Computed values

Q: What does MEAM (force field) give for orthorhombic Mn2FeNi9 (#65) (ε_biax = -1% in the (001) plane)?
A: The E(ε) − E(0) is 1.574 meV/atom and the mean in-plane stress σ_∥ (positive = tensile) is -2.264 GPa.

Task: estimate the MACE-MPA-0 (machine-learned potential) result for monoclinic SrAg4PbO4 (#5) (ε_biax = -1.5% in the (010) plane).
Answer: E(ε) − E(0) 1.983 meV/atom and mean in-plane stress σ_∥ (positive = tensile) -1.103 GPa

Q: What does MACE-MPA-0+D3(BJ) (machine-learned potential) give for monoclinic WMo2S6 (#8) (-1.5% uniaxial strain parallel to [010])?
A: The E(ε) − E(0) is 3.597 meV/atom and the uniaxial tensile stress (negative in compression) is -4.404 GPa.

Q: What does GGA-PBE give for orthorhombic RbLaZr2O6 (#38) (ε_biax = +0.8% in the (001) plane)?
A: The E(ε) − E(0) is 1.561 meV/atom and the mean in-plane stress σ_∥ (positive = tensile) is 2.320 GPa.

Q: What does GFN1-xTB (tight binding) give for rhombohedral ordered In0.2Al0.8P0.4As0.6 (#160) (-1% uniaxial strain parallel to [0001])?
A: The E(ε) − E(0) is 0.641 meV/atom and the uniaxial tensile stress (negative in compression) is -0.951 GPa.

Task: estimate the revPBE+D3(BJ) result for SrHgPBr (Pmm2) (+2% uniaxial strain along [010], other dimensions held).
Answer: E(ε) − E(0) 1.855 meV/atom and uniaxial tensile stress (negative in compression) 1.041 GPa

Q: What does PET-OMAD-S (machine-learned potential) give for trigonal Hf2NbN3 (#164) (+1.5% uniaxial strain parallel to [0001])?
A: The E(ε) − E(0) is 2.273 meV/atom and the uniaxial tensile stress (negative in compression) is 4.328 GPa.

Q: What does optB86b-vdW give for B1 PbS (ε_biax = +1.5% in the (001) plane)?
A: The E(ε) − E(0) is 5.114 meV/atom and the mean in-plane stress σ_∥ (positive = tensile) is 2.108 GPa.

Task: estimate the GGA-PBEsol result for orthorhombic Sc5InN6 (#65) (ε_biax = -3% in the (001) plane).
Answer: E(ε) − E(0) 31.86 meV/atom and mean in-plane stress σ_∥ (positive = tensile) -15.88 GPa

Q: What does PET-OMat-S (machine-learned potential) give for tetragonal MnFePd3Ni3 (#115) ((001)-plane biaxial strain: +2%, cell clamped out of plane)?
A: The E(ε) − E(0) is 11.00 meV/atom and the mean in-plane stress σ_∥ (positive = tensile) is 6.436 GPa.

Q: What does GGA-PBEsol give for monoclinic Ti4PtNi3Si4 (#6) ((001)-plane biaxial strain: +2.4%, cell clamped out of plane)?
A: The E(ε) − E(0) is 19.48 meV/atom and the mean in-plane stress σ_∥ (positive = tensile) is 9.260 GPa.

Task: estimate the GFN1-xTB (tight binding) result for Sn3SiGe4 (P-43m) (+2.4% biaxial strain in the (001) plane).
Answer: E(ε) − E(0) 7.413 meV/atom and mean in-plane stress σ_∥ (positive = tensile) 1.784 GPa

Task: estimate the PET-OMAD-S+D3(BJ) (machine-learned potential) result for CaMgCl4 (C2/m) (+2% uniaxial strain along [010]).
Answer: E(ε) − E(0) 1.413 meV/atom and uniaxial tensile stress (negative in compression) 0.962 GPa

Task: estimate the DFT-LDA result for buetschliite (K2CaC2O6) (ε_biax = -1% in the (10-10) plane).
Answer: E(ε) − E(0) 0.962 meV/atom and mean in-plane stress σ_∥ (positive = tensile) -1.202 GPa

Task: estimate the PET-MAD-S 1.6 (machine-learned potential) result for CaF2-type CoSi2 ((110)-plane biaxial strain: -2.25%, cell clamped out of plane).
Answer: E(ε) − E(0) 16.11 meV/atom and mean in-plane stress σ_∥ (positive = tensile) -9.873 GPa

Q: What does SevenNet-l3i5 (machine-learned potential) give for monoclinic ordered Ta1.5Nb0.5O5 (#6) (ε_biax = -1% in the (001) plane)?
A: The E(ε) − E(0) is 2.586 meV/atom and the mean in-plane stress σ_∥ (positive = tensile) is -2.618 GPa.

Task: estimate the PET-OMat-S (machine-learned potential) result for orthorhombic HfWTi2O8 (#47) (ε_biax = +2.4% in the (001) plane).
Answer: E(ε) − E(0) 21.07 meV/atom and mean in-plane stress σ_∥ (positive = tensile) 11.51 GPa

Q: What does PET-MAD-S 1.6 (machine-learned potential) give for a two-dimensional structure of Sn2BiNbO6 (in-plane ε_xx = ε_yy = +0.8%)?
A: The E(ε) − E(0) is 1.209 meV/atom and the avg. in-plane σ_2D (tension > 0) is 0.891 N/m.

Q: What does DFT-LDA give for tetragonal CaPbTi2O6 (#99) (+2.4% uniaxial strain parallel to [110])?
A: The E(ε) − E(0) is 5.085 meV/atom and the uniaxial tensile stress (negative in compression) is 5.901 GPa.

Task: estimate the GGA-PBE result for orthorhombic ordered Ta0.5Nb0.5P (#44) (+1% uniaxial strain parallel to [100]).
Answer: E(ε) − E(0) 1.047 meV/atom and uniaxial tensile stress (negative in compression) 2.224 GPa

Task: estimate the MACE-MPA-0 (machine-learned potential) result for Nb2AsP (Imm2) (+1.6% biaxial strain in the (001) plane, other dimensions held).
Answer: E(ε) − E(0) 11.48 meV/atom and mean in-plane stress σ_∥ (positive = tensile) 6.543 GPa

Q: What does GFN1-xTB (tight binding) give for rock-salt TiN (Fm-3m) (+0.8% uniaxial strain along [111])?
A: The E(ε) − E(0) is 0.539 meV/atom and the uniaxial tensile stress (negative in compression) is 2.130 GPa.

Q: What does r2SCAN meta-GGA give for cubic ZnTe (#216) (-1.5% uniaxial strain parallel to [110])?
A: The E(ε) − E(0) is 1.427 meV/atom and the uniaxial tensile stress (negative in compression) is -1.074 GPa.

Task: estimate the WC result for 2H-AgAlO2 (ε_biax = +4.5% in the (0001) plane).
Answer: E(ε) − E(0) 44.85 meV/atom and mean in-plane stress σ_∥ (positive = tensile) 13.12 GPa